DFT results

Within HSE06+D3(BJ), C₁₀H₄Cl₅NO₂S [P-1] (under uniaxial strain of -3% in the [001] direction, other dimensions fixed) is found to have a mean electron mass of 3.72 m_e.